Calculated properties

- In8AlGaSb10 in No. 8: MACE-MPA-0+D3(BJ) (machine-learned potential) Hill shear modulus 18.55 GPa, VRH Young's modulus 49.15 GPa, max. Γ phonon freq. (computed cell) 304.9 cm-1, energy of mixing ΔE_mix (reference states: In4GaSb5 and In4AlSb5, both in space group Imm2) -0.383 meV/atom, Hill-averaged Poisson ratio 0.325, empirical-model Hv 2.801 GPa
- WC-type niobium nitride (11-20) surface, t_film = 8.8 Å: PW91 density of states N(E) averaged over approximately E_F ± 0.2 eV 0.548 states/eV per atom
- Bi4SSe3Te2 in No. 12, two-dimensional structure, layer count 1: optB86b-vdW ionisation energy 5.72 eV
- AlB2-type tantalum diboride, neutral N interstitial, biaxial ε_∥ = +0.75% on (0001), 24 atoms/cell: r2SCAN density of states N(E) averaged over approximately E_F ± 0.4 eV 0.279 states/eV per atom
- Co2Pd in Immm, (100) surface, 5.2 Å film: vdW-DF E_vac − E_F 4.20 eV
- In2PAs (100) surface in No. 31, t_film = 4.3 Å: PBEsol ionisation energy 5.25 eV
- cubic BAs in F-43m, (110) surface, 10.1 Å film: PBE (remark: doubtful: it includes the strain energy of another functional's geometry) surface energy per unit area 1.49 J m⁻²
- HfZrTiN3 in No. 44: LDA density of states N(E) averaged over approximately E_F ± 0.2 eV 0.386 states/eV per atom
- Ge2SiN4 in No. 11: PBE cell parameter a 7.944 angstrom, lattice parameter b 3.047 angstrom, c-axis lattice parameter 7.975 angstrom, density 4.537 g/cm³, ⟨d_NN⟩ 1.789 angstrom, conventional unit cell angle β 119.6 deg
- rock-salt InN in Fm-3m, (001) surface, 14.0 Å film: r2SCAN ⟨d_NN⟩ 2.319 angstrom, film thickness (nucleus to nucleus) 11.62 angstrom, min. internuclear distance 2.311 angstrom
- Hf2Zr4C3N3 in No. 12: SevenNet-0 (machine-learned potential) Hill shear modulus 126.1 GPa, VRH Young's modulus 322.1 GPa, Hill-averaged Poisson ratio 0.277, v_L (polycrystal) 6.809 km s⁻¹, shear sound speed (polycrystalline) 3.781 km s⁻¹, θ_D from elastic constants 539.6 K
- Mo3RuSi4 in No. 187: PET-OMat-S (machine-learned potential) E_f -0.37 eV per atom